crystal & symmetry & system & method & result \\
\hline
BaNbO$_{6}$SrTi & P4mm, No. 99 & biaxially strained by +1.2% in the (001) plane & SevenNet-0 (machine-learned potential) & E$_{strain}$ 3.552 meV per atom; mean in-plane stress σ$_{∥}$ (positive = tensile) 3.469 GPa \\
B$_{2}$CoMn & Pmn2$_{1}$, No. 31 & uniaxial strain ε = +1% along [100] & PET-OMat-S (machine-learned potential) & E$_{strain}$ 0.823 meV per atom; σ$_{uniaxial}$ (tensile > 0) 3.302 GPa \\
SnSi4Ge5 & Cm & +1.2% biaxial strain in the (010) plane & GFN1-xTB (tight binding) & E$_{strain}$ 2.932 meV per atom; mean in-plane stress σ$_{∥}$ (positive = tensile) 1.623 GPa \\
Al$_{2}$C$_{3}$Nb$_{5}$ & R-3m, No. 166 & biaxially strained by +1.5% in the (0001) plane & PET-OMAD-S (machine-learned potential) & E$_{strain}$ 5.214 meV per atom; mean in-plane stress σ$_{∥}$ (positive = tensile) 3.946 GPa \\
CHfN$_{2}$Ti$_{2}$ & I4mm, No. 107 & biaxially strained by -2.4% in the (001) plane & PET-MAD-S 1.6 (machine-learned potential) & E$_{strain}$ 26.04 meV per atom; mean in-plane stress σ$_{∥}$ (positive = tensile) -17.44 GPa \\
low quartz (silica) & - & biaxially strained by +1.5% in the (0001) plane & Tersoff (force field) & E$_{strain}$ 1.998 meV per atom; mean in-plane stress σ$_{∥}$ (positive = tensile) 1.562 GPa \\
BiAsN2F2 & C2/c & +3% shear strain between [001] and [010] & PET-MAD-S 1.6+D3(BJ) (machine-learned potential) & E$_{strain}$ 0.742 meV per atom; σ$_{shear}$ 0.476 GPa \\
titanium dioxide & P3$_{1}$21, No. 152 & (0001)-plane biaxial strain: +2%, cell clamped out of plane & GGA-PBEsol & E$_{strain}$ 7.035 meV per atom; mean in-plane stress σ$_{∥}$ (positive = tensile) 3.140 GPa \\
manganese distannide & I4/mcm, No. 140 & uniaxial strain ε = +0.5% along [100] & PET-OMat-S (machine-learned potential) & E$_{strain}$ 0.219 meV per atom; σ$_{uniaxial}$ (tensile > 0) 0.692 GPa \\
AsB$_{4}$N$_{3}$ & Pmm2, No. 25 & biaxially strained by +0.5% in the (100) plane & GFN1-xTB (tight binding) & E$_{strain}$ 0.850 meV per atom; mean in-plane stress σ$_{∥}$ (positive = tensile) 3.533 GPa \\
wurtzite cadmium selenide & - & uniaxial strain ε = -2% along [0001] & GGA-PBEsol & E$_{strain}$ 2.143 meV per atom; σ$_{uniaxial}$ (tensile > 0) -1.155 GPa \\
ordered Si$_{0.5}$Ge$_{0.25}$Sn$_{0.25}$ & P-4m2, No. 115 & biaxially strained by -0.75% in the (001) plane & GGA-PBE & E$_{strain}$ 1.104 meV per atom; mean in-plane stress σ$_{∥}$ (positive = tensile) -0.895 GPa \\
Al$_{2}$InN$_{4}$Y & P-42m, No. 111 & (110)-plane biaxial strain: +1.5%, cell clamped out of plane & PET-OMAD-S (machine-learned potential) & E$_{strain}$ 6.494 meV per atom; mean in-plane stress σ$_{∥}$ (positive = tensile) 5.073 GPa \\
Co2ZrSi2 & I4/mmm & -1.5% biaxial strain in the (001) plane & PET-OMAD-S (machine-learned potential) & E$_{strain}$ 6.264 meV per atom; mean in-plane stress σ$_{∥}$ (positive = tensile) -5.462 GPa \\
h-boron nitride & - & uniaxial strain ε = +1.6% along [1-100] & rev-vdW-DF2 & E$_{strain}$ 5.740 meV per atom; σ$_{uniaxial}$ (tensile > 0) 13.03 GPa \\
GeHfO$_{8}$TiZr & I-4, No. 82 & biaxially strained by +2% in the (001) plane & PET-OMAD-S (machine-learned potential) & E$_{strain}$ 11.71 meV per atom; mean in-plane stress σ$_{∥}$ (positive = tensile) 8.769 GPa \\